Simulation summary

crystal; symmetry; case; method; result
Hg2TeS; R-3m; on the lattice of Pb2TeS; HSE06 hybrid DFT; theoretical VBM–CBM gap 0.00 eV
hexagonal NbWS₄ (niobium tungsten sulfide); P6̄m2; (0001) biaxial strain, ε = -0.5%; DFT-LDA; "average DOS within approximately ±0.2 eV of the Fermi level 0.410 states/eV per atom; strain energy 0.874 meV atom⁻¹; ⟨σ∥⟩ (tension positive) -1.442 GPa"
Pb4SnSeTe4; Imm2; -1.2% uniaxial strain along [001]; PET-OMat-S (machine-learned potential); atomic volume 33.8 Å³ per atom
trigonal ScGe₂SbTe₅; P3m1; (0001) biaxial strain, ε = -1.5%; HSE03; theoretical minimum vertical band gap 0.587 eV